DFT results

r²SCAN+rVV10 with HSE06 band edges predicts that R-3m RbTmS2(10-14) on Pm-3m KZnF3(110) (remark: 4f levels left out) has a valence offset (film less substrate) of 4.25 eV and a conduction offset (film less substrate) of 1.05 eV.
r²SCAN+rVV10 with HSE06 band edges gives the Si2CN4(100)/trigonal SiO2(01-11) heterojunction a valence offset (film less substrate) of 2.05 eV and a conduction offset (film less substrate) of -0.0420 eV.
r²SCAN+rVV10 with HSE06 band edges predicts that P42/mnm CoF2(110) on 4H SiC(10-10) has a valence offset (film less substrate) of -1.31 eV and a conduction offset (film less substrate) of 0.516 eV.
r²SCAN+rVV10 with HSE06 band edges gives the cubic ZnS(110)/HfSiO4(101) heterojunction a valence offset (film less substrate) of 2.21 eV and a conduction offset (film less substrate) of -1.67 eV.
r²SCAN+rVV10 with HSE06 band edges predicts that the Mg2Sn(111)/Si2CN4(100) heterojunction has a valence offset (film less substrate) of 2.99 eV and a conduction offset (film less substrate) of -2.74 eV.
r²SCAN+rVV10 with HSE06 band edges predicts that the Ca2Si(011)/cubic LaAlO3(110) heterojunction has a valence offset (film less substrate) of 4.52 eV and a conduction offset (film less substrate) of 0.331 eV.
r²SCAN+rVV10 with HSE06 band edges gives the Sc4C3(110)/Ge(110) heterojunction a valence offset (film less substrate) of 0.162 eV and a conduction offset (film less substrate) of 0.460 eV.
r²SCAN+rVV10 with HSE06 band edges gives the RuAs2(001)/CuInS2(101) heterojunction a valence offset (film less substrate) of 0.267 eV and a conduction offset (film less substrate) of 0.0765 eV.
r²SCAN+rVV10 with HSE06 band edges gives the monoclinic Al2O3(100)/Al4CO4(010) heterojunction a valence offset (film less substrate) of -0.149 eV and a conduction offset (film less substrate) of 1.28 eV.
r²SCAN+rVV10 with HSE06 band edges gives the cubic C(110)/InP(110) heterojunction a valence offset (film less substrate) of 0.160 eV and a conduction offset (film less substrate) of 4.08 eV.
r²SCAN+rVV10 with HSE06 band edges gives the AlInAs2(100) [zincblende (110)]/ZnAl2S4(110) heterojunction a valence offset (film less substrate) of 2.11 eV and a conduction offset (film less substrate) of 0.0947 eV.
r²SCAN+rVV10 with HSE06 band edges gives the NdSF(001)/CaI2(0001) heterojunction (remark: 4f levels left out) a valence offset (film less substrate) of 0.254 eV and a conduction offset (film less substrate) of -1.97 eV.